First-principles data

RPBE run on fluorine diffusing through bulk molybdenum (remark: the same calculation in r2SCAN missed its lab check) finished: migration barrier of interstitial F = 0.21 eV